Simulation summary

ordered Y₂Te₁.₅S₁.₅ (112̄0) (R3m) by r2SCAN+rVV10 => surface energy 0.64 J/m²
TaZrBa₂O₆ (1 1 0) (Fm3̄m) by r²SCAN => surface energy 1.49 J/m²
Ga₂YLaCa₂O₈ (0 0 1) (Pmc2₁) by r²SCAN => surface energy 1.15 J/m²
Na2Tl5Ag3Mg2Hg2S14 (P21), (10-1) surface by r²SCAN (remark: perhaps lowered by a distortion) => surface energy 0.29 J/m²
GaMo₂B₂ (2 1 1) (P4/mbm) by r²SCAN => surface energy 2.27 J/m²
Si₃As₂H₆ (2 1 1) (I2₁3) by r²SCAN (remark: may be polar) => surface energy 0.32 J/m²
ordered RhIn₀.₅Ga₀.₅ (2 1 0) (Fm3̄m) by r2SCAN+rVV10 => surface energy 1.72 J/m²
In₂Ni₃Sr (213̄1) (P6/mmm), treated as non-magnetic by r²SCAN => surface energy 1.12 J/m²
InPO₄ (1 1 0) (I4₁/amd) by r²SCAN => surface energy 0.89 J/m²
Zn₂La₆O₆Te₂Se₃ (0 0 1) (I4̄m2), another termination by r²SCAN (remark: may be polar) => surface energy 1.73 J/m²
Sn₅Al₃Be₃Ir₅Os₃Ta₈ (011̄2) (R3m) by r²SCAN (remark: may be polar) => surface energy 2.25 J/m²
Zr₄ON (1 1 2) (I4₁md) by r²SCAN => surface energy 1.97 J/m²
VCsO₂Cl₂ (2 1 0) (Pnma) by r2SCAN+rVV10 => surface energy 0.17 J/m²
Ir4Si3As2Te3 (P1), (100) surface by r2SCAN+rVV10 (remark: may be polar) => surface energy 1.40 J/m²
Al₂NbHf (1 0 0) (I4/mmm) by r²SCAN => surface energy 1.84 J/m²
Sr₂Ba₂As₃ (1 0 0) (I2₁3) by r²SCAN => surface energy 0.38 J/m²